Simulation summary

V_O + 2 F near the a-HfO2/a-In3GaZn2O8 interface, at a depth of 2.9 Å in amorphous In3GaZn2O8 from interface 1 | r2SCAN (remark: one site in one model; includes a wider rearrangement of the stack; a lower structure may be missing; its depth differs with its charge; not checked against measurements) | binding energy (positive if bound) relative to 2 separate atoms of interstitial F 5.4 Å into the amorphous In3GaZn2O8 (Fermi level at the VBM of amorphous In3GaZn2O8) 2.99 eV